DFT results

non-crystalline In-Ga oxide of metal composition In:Ga = 3:1, O atom (neighbours In at 2.12 Å (which has 5 O), In at 2.15 Å (5 O), In at 2.21 Å (5 O), In at 2.58 Å (7 O)), sample 5, generated by quenching, no defect introduced, smeared by 1 eV, energy axis anchored to the peak position measured for ZnO / LAK with a full core hole on r²SCAN geometries (remark: such values missed their lab check; a learned potential made the glass) / O K-edge absorption onset at a cross section of 0.25 Mb: 530.85 eV / normalized first moment of the O K-edge XAS spectrum over 528–548 eV: 538.05 eV / energy of the 1st of 4 peaks in the oxygen K-edge X-ray absorption spectrum: 532.2 eV / O K-edge XAS peak position (peak 2 of 4): 536.7 eV / oxygen K-edge NEXAFS peak position (3rd peak out of 4): 540.5 eV / energy position of peak 4 of 4 in the O K-edge X-ray absorption near-edge structure: 543.8 eV